SCAN+rVV10 run on Al2 As3 B1 (#119), +0.75% equibiaxial strain in (001) finished: volume = 19.7 Å³/atom
rev-vdW-DF2 run on ScRhPtSn (I-4m2) finished: formation energy = -0.76 eV/atom